formula	symmetry	theory	remark	self-trapping energy for holes [eV]
ZnGaSbTe	R3m	r2SCAN+rVV10	no self-trapped carrier was found	0.00
AgSbSe	Pnma	r²SCAN	no self-trapped carrier was found	0.00
Y2Hf2O5Se2	I4/mmm	r2SCAN+rVV10	no self-trapped carrier was found	0.00
chalcopyrite lithium indium telluride	I-42d	r²SCAN	no self-trapped carrier was found	0.00
Cu2Al2Se3S	C2	r²SCAN	no self-trapped carrier was found	0.00
B2AsP	I-42d	r²SCAN	no self-trapped carrier was found	0.00
Cu2CdSiSe3S	Cm	r²SCAN	no self-trapped carrier was found	0.00
AgCuGa2O4	P-6m2	r²SCAN	no self-trapped carrier was found	0.00